Computed values

1. PtPd5P (P4/mmm, #123): PBEsol density of states within about 0.4 eV of the Fermi level 0.742 states/eV per atom
2. W2Ir9Pt (P4/mmm), neutral Ir-on-Pt antisite, 48-atom cell: HSE06 density of states within about 0.4 eV of the Fermi level 0.464 states/eV per atom
3. Ni8BC3 (P422, #89): SCAN density of states within about 0.4 eV of the Fermi level 0.507 states/eV per atom
4. Cu3Au-type Ni3In: optPBE-vdW density of states within about 0.4 eV of the Fermi level 1.111 states/eV per atom, spin polarisation near the Fermi level -25.24 %, largest spin moment on one atom 0.230 μB
5. α-MoB2 (P6/mmm, #191), substitutional Lu on the Mo site (Lu(Mo)), x_Lu = 25%: PBEsol density of states within about 0.4 eV of the Fermi level 0.390 states/eV per atom
6. Cu2Ni3Ge2 (R-3m, #166), neutral Cu-site vacancy (V(Cu)), cell size N_atoms = 28: r²SCAN density of states within about 0.4 eV of the Fermi level 0.485 states/eV per atom
7. Ti4AlN2O (Amm2, #38): HSEsol density of states within about 0.4 eV of the Fermi level 0.365 states/eV per atom
8. ordered W0.1875Mo0.8125 (Amm2, #38), neutral Mo on the W site (Mo(W)) (next to 7 Mo and 1 W), cell size N_atoms = 32: r²SCAN density of states within about 0.4 eV of the Fermi level 0.601 states/eV per atom
9. Sc3S4 (Cmmm): HSE06 density of states within about 0.4 eV of the Fermi level 0.221 states/eV per atom
10. Ca2Cu2PAs (P-6m2, #187), neutral P-site vacancy (V(P)), cell size N_atoms = 24: TM (remark: doubtful: the cell isn't fully relaxed) density of states within about 0.4 eV of the Fermi level 0.260 states/eV per atom
11. HfZr5TiN7 (Cm, #8), substitutional P on the N site (P(N)) (site 2 of 7), 1 of 21 replaced: PBEsol density of states within about 0.4 eV of the Fermi level 0.347 states/eV per atom
12. Fe3PbGe2 (P6/mmm): LDA (VWN) density of states within about 0.4 eV of the Fermi level 1.081 states/eV per atom, spin polarisation near the Fermi level -54.74 %, largest spin moment on one atom 1.145 μB
13. HfZr3SeTe7 (Pm), S substituting for Te (site 5 of 7), 1 in 14: r²SCAN density of states within about 0.4 eV of the Fermi level 0.196 states/eV per atom
14. TaSi2 (P3212, #153), substitutional Mo on the Si site (Mo(Si)), 1 of 18 replaced: HSE06 density of states within about 0.4 eV of the Fermi level 0.277 states/eV per atom
15. La3Pd2Ag (R-3c), neutral La vacancy, 24-atom cell: rev-vdW-DF2 density of states within about 0.4 eV of the Fermi level 0.863 states/eV per atom
16. Sc4Pd2AgIn (R-3m, #166): vdW-DF2 density of states within about 0.4 eV of the Fermi level 0.921 states/eV per atom